FeCSi [C2/m], collinear AFM, moments changing sign from one (010) plane to the next by DFT (r2SCAN) → D_calc 5.590 g/cm³, average nearest-neighbor distance ⟨d_NN⟩ 1.885 Å
TlPt6Cr [P4/mmm] by DFT-PBEsol → D_calc 19.22 g/cm³, average nearest-neighbor distance ⟨d_NN⟩ 2.721 Å, a 3.942 Å, c-axis length 7.936 Å, average distance from the Tl site to its 12 nearest neighbors 2.861 Å
In3Hf2Sc [Cmmm] by DFT (r2SCAN) → D_calc 9.580 g/cm³, average nearest-neighbor distance ⟨d_NN⟩ 3.098 Å, a 4.429 Å, unit-cell edge length b 13.27 Å, c-axis length 4.404 Å, average distance from the Hf site to its 12 nearest neighbors 3.120 Å
rock-salt PuAs by DFT-PBEsol → D_calc 11.18 g/cm³, average nearest-neighbor distance ⟨d_NN⟩ 2.872 Å, a 5.744 Å, average distance from the As site to its 6 nearest neighbors 2.872 Å; vs experimental value: density = 10.39 g/cm³ (fcc), a = 5.86 Å (NaCl type)
Al [Fm-3m], P = 5 GPa by DFT (r2SCAN) → D_calc 2.962 g/cm³, average nearest-neighbor distance ⟨d_NN⟩ 2.776 Å, min. NN distance for Al 2.776 Å; vs experimental value: Al (fcc, Fm-3m) at ambient pressure: density = 2.7 g/cm³
Mg6Rh8ZnCd [Cmmm] by DFT (r2SCAN) → D_calc 8.060 g/cm³, average nearest-neighbor distance ⟨d_NN⟩ 2.645 Å, a 6.191 Å, unit-cell edge length b 12.35 Å, c-axis length 6.181 Å, average distance from the Rh site to its 12 nearest neighbors 2.798 Å
CuYO3 [R-3c] by DFT (r2SCAN) → D_calc 6.254 g/cm³, average nearest-neighbor distance ⟨d_NN⟩ 2.001 Å, a 5.426 Å, c-axis length 12.52 Å, average distance from the Y site to its 9 nearest neighbors 2.515 Å
Ga2Al2Sb3As [P3m1] by DFT (r2SCAN) → D_calc 4.780 g/cm³, average nearest-neighbor distance ⟨d_NN⟩ 2.584 Å, a 4.253 Å, c-axis length 14.05 Å, average distance from the Sb site to its 4 nearest neighbors 2.641 Å
BiY2Te [Fd-3m] by DFT (r2SCAN) → D_calc 7.003 g/cm³, average nearest-neighbor distance ⟨d_NN⟩ 3.117 Å, a 12.50 Å
NbB12 [Fm-3m] by DFT (r2SCAN) → D_calc 3.738 g/cm³, average nearest-neighbor distance ⟨d_NN⟩ 1.744 Å, a 7.341 Å, average distance from the Nb site to its 24 nearest neighbors 2.725 Å
Ag5SbS4 [C2/m] by DFT (r2SCAN) → D_calc 6.510 g/cm³, average nearest-neighbor distance ⟨d_NN⟩ 2.566 Å, a 16.05 Å, unit-cell edge length b 3.919 Å, c-axis length 6.581 Å, ∠(a, c) of the conventional cell 103.4 deg; vs experimental value: Ag5SbS4 (stephanite, Cmc21): density = 6.25 g/cm³ (specific gravity of mineral)
PtAu2Ag4 [Cmmm] by DFT-PBEsol → D_calc 14.51 g/cm³, average nearest-neighbor distance ⟨d_NN⟩ 2.742 Å, a 4.212 Å, c-axis length 2.778 Å, Ag-site bond distance averaged over the first neighbor shell 2.853 Å